crystal; symmetry; system; method; remark; energy of formation [eV/atom]
Na2RbCsSeS; No. 44; -; hybrid DFT (HSE06); -; -1.17
CdMgSSe; No. 31; -; hybrid DFT (HSE06); -; -1.14
MgSc2N; P63/mmc; -; GAM; doubtful: it includes the strain energy of another functional's geometry; -0.61
V2InYO8; No. 119; -; DFT-PBEsol; -; -2.55
Ag4LaMg8; No. 139; -; DFT (r2SCAN); -; -0.19
Cu2CoVZr2; No. 12; -; DFT-PBEsol; -; -0.14
Sc2Te3; No. 70; -; r²SCAN+rVV10+SOC; doubtful: it includes the strain energy of another functional's geometry; -1.45
Co4Ir2V3Ta; No. 38; -; DFT (r2SCAN); -; -0.21
RhLiSe2; No. 164; -; DFT (r2SCAN); -; -0.88
Bi4UY3; No. 221; -; DFT-PBEsol; -; -0.62
Sr3IrO6; C2/m; -; DFT (LDA); doubtful: it includes the strain energy of another functional's geometry; -2.52
Ag5Cu4; P-3m1; -; GAM; doubtful: it includes the strain energy of another functional's geometry; 0.14
Ti3Zr5Ni8; No. 139; -; DFT (r2SCAN); doubtful: the cells may be in different spin or electronic states, so their differences needn't come from the stated change; -0.32
Ir5Nb4; No. 139; -; DFT (LDA); doubtful: it includes the strain energy of another functional's geometry; -0.49
Cu2Au3Zr3; No. 189; -; hybrid DFT (HSE06); doubtful: it includes the strain energy of another functional's geometry; -0.36
Mg2BiPO6; Cmcm; -; WC; doubtful: it includes the strain energy of another functional's geometry; -2.30
Bi3Sr3BaLiO12; No. 166; -; MACE-MPA-0+D3(BJ) (machine-learned potential); -; -1.99
PdPt5Cu4; P2/m; -; hybrid DFT (HSE06); -; -0.11
Ti2Ge; I4/mcm; -; DFT (r2SCAN); -; -0.62
TiZrHf2N4; No. 166; -; DFT (r2SCAN); -; -1.90
AuPd4Nb5; No. 123; -; DFT (LDA); doubtful: it includes the strain energy of another functional's geometry; -0.29
SrNaAs; No. 216; -; SOGGA; -; -0.78
TlCaSCl; No. 160; sheet, 1 monolayer; rev-vdW-DF2; -; -1.65
GaInZnMg6; No. 190; -; MS2; doubtful: it includes the strain energy of another functional's geometry; -0.09